Simulation summary

| Compound | System | Method | Remark | Result |
|---|---|---|---|---|
| C54 TiSi2 with Mo substituted on Ti sites at the (011) twin boundary | one solute atom per 1.13 nm², with a the shortest axis and c the longest | r2SCAN | not checked against measurements | impurity segregation energy at the most favourable site with respect to a substitutional lattice site in bulk TiSi2 (negative = exothermic) 0.06 eV |
| As substituting for Si at the coincidence interface of C54 TiSi2(001) with two sheets of graphene | substituting for Si 1.9 Å from the interface plane, one solute atom per 0.59 nm², matched at 1:4 surface cells, rotated by 0.1°, graphene strained by -2.8% and -3.4%, with a the shortest axis and c the longest | r²SCAN+rVV10 | not checked against measurements; an idealized interface, with no sites tried inside the graphene | impurity segregation energy with respect to a substitutional lattice site in bulk TiSi2 (negative if bound) -0.24 eV |
| Al substituting for Ti at the coincidence interface of C54 TiSi2(001) with Ru(0001) | one solute atom per 0.79 nm², matched at 1:3 surface cells, rotated by 29.9°, Ru strained by 2% and 1.4%, with a the shortest axis and c the longest | PBEsol | not checked against measurements; an idealized interface, with no sites tried inside the Ru | impurity segregation energy at the most favourable site with respect to a substitutional lattice site in bulk TiSi2 (negative = exothermic) -1.77 eV |
| Ti substituting for Si at the coincidence interface of C54 TiSi2(001) with Si-terminated 3C-SiC(111) | substituting for Si 3.3 Å from the interface plane, one antisite atom per 0.59 nm², matched at 3:7 surface cells, rotated by 10.7°, SiC strained by 1.6% and 1%, with a the shortest axis and c the longest | r2SCAN | not checked against measurements; an idealized interface, with no sites tried inside the SiC | impurity segregation energy with respect to a substitutional lattice site in bulk TiSi2 (negative if bound) -1.14 eV |
| Cl substituting for Ti at the coincidence interface of C54 TiSi2(001) with bcc Ta(110) | substituting for Ti 0.7 Å from the interface plane, one solute atom per 1.18 nm², matched at 6:15 surface cells, rotated by 10.7°, Ta strained by 1.6% and 0.2%, with a the shortest axis and c the longest | r2SCAN | not checked against measurements; an idealized interface, with no sites tried inside the Ta; the solute relaxes over 1 Å off that site | impurity segregation energy with respect to a substitutional lattice site in bulk TiSi2 (negative if bound) -3.24 eV |
| B substituting for Si at the coincidence interface of C54 TiSi2(001) with Ta-terminated WC-type TaN(0001) | one solute atom per 1.38 nm², matched at 7:19 surface cells, rotated by 4.2°, TaN strained by -1.2% and -1.8%, with a the shortest axis and c the longest | RPBE | not checked against measurements; an idealized interface, with no sites tried inside the TaN | impurity segregation energy at the most favourable site with respect to a substitutional lattice site in bulk TiSi2 (negative = exothermic) -1.21 eV |
| P substituting for Ti at the coincidence interface of C54 TiSi2(001) with Ti-terminated TiN(111) | one solute atom per 1.38 nm², matched at 7:19 surface cells, rotated by 4.2°, TiN strained by -3.1% and -3.6%, with a the shortest axis and c the longest | RPBE | not checked against measurements; an idealized interface, with no sites tried inside the TiN; the host has moments that may be an artifact; the interface was relaxed in a higher electronic state | impurity segregation energy at the most favourable site with respect to a substitutional lattice site in bulk TiSi2 (negative = exothermic) -3.30 eV |
| P_Si substitutional defect at the coherent heterointerface of C54 TiSi2(001) and α-quartz SiO2(0001) (O-terminated) | substituting on the most open Si site, one solute atom per 0.59 nm², matched at 1:1 surface cells, rotated by 0.1°, SiO2 strained by -2.9% and -3.4%, with a the shortest axis and c the longest | r2SCAN | not checked against measurements; an idealized interface, with no sites tried inside the SiO2 | impurity segregation energy with respect to a substitutional lattice site in bulk TiSi2 (negative if bound) -0.21 eV |
| S substituting for Ti at the metastable form of the coincidence interface of C54 TiSi2(001) with N-terminated wurtzite AlN(000-1) | substituting for Ti 1.6 Å from the interface plane, one solute atom per 0.79 nm², matched at 4:9 surface cells, rotated by 0.1°, AlN strained by 2.5% and 1.9%, with a the shortest axis and c the longest | r2SCAN | not checked against measurements; an idealized interface, with no sites tried inside the AlN; the clean interface may be only metastable | impurity segregation energy with respect to a substitutional lattice site in bulk TiSi2 (negative if bound) -3.42 eV |